MgCdZn2Si2O8 (C2/m) by PBE+D3(BJ) → directionally averaged hole effective mass (harmonic mean) 1.121 m_e
diplatinum silicide (Pt2Si) (Pnma), (010) surface, 3.6 Å slab by WC → WF 5.17 eV; vs experimental value: Pt2Si (I4/mmm): work function = 5.6 eV
ordered Sn0.5Ge0.5Se2 (P2/m) by PBE+D3(BJ) → mean layer spacing 5.919 Å
carbon (C) (Fd-3m) by GGA-PBEsol → calculated maximum gap around the Fermi energy 3.992 eV, calculated energy gap between occupied and unoccupied states 3.992 eV; vs experimental value: band gap = 5.5 eV (diamond, 298 K)